We ran MACE-MPA-0 (machine-learned potential) on ordered Sn0.5Si0.5O2 (#65) (on the lattice of SnGeO4) and found that its bulk modulus K is 145 GPa.

When SbScSe2Te (#160) is calculated with PET-OMAD-S+D3(BJ) (machine-learned potential), the elastic stiffness c44 is 46.93 GPa and the νH is 0.241.

We ran HSE06@PBE on GaAl3As4 (Amm2) (-1.5% uniaxial strain along [100]) and found that its theoretical direct band gap is 1.889 eV. In experiments on unstrained Ga0.25Al0.75As (alloy, F-43m), the smallest direct gap is 2.42 eV (300 K, Schottky barrier photoresponse).

We ran GW (G₀W₀@PBE) on hexagonal lanthanum(III) oxide (#164) and found that its theoretical direct band gap is 5.851 eV. Experiment gives La2O3 (C-form, Ia-3) an optical gap of 5.6 eV (film, onset of strong absorption, UV absorption edge).

We ran DFT-PBE on La2NiO6Si (#123) and found that its theoretical E_gap is 0.00 eV.

When indium gallium arsenide (InGa2As3) (#156) (+1.6% biaxial strain in the (10-10) plane, other dimensions held) is calculated with PBEsol+D4, the energy difference ΔE with respect to the unstrained lattice is 5.904 meV atom⁻¹ and the half-trace of the in-plane stress tensor (compression negative) is 2.397 GPa.

When rubidium lithium tantalum oxide (RbLiTa2O6) (#155) (at 5 GPa) is calculated with PET-MAD-S 1.6 (machine-learned potential), the volume is 12.0 Å³ per atom.

When a sheet of HfVS4 (+1.6% uniaxial strain in its plane, at right angles to a shortest lattice vector) is calculated with DFT-PBEsol, the work function φ is 5.79 eV.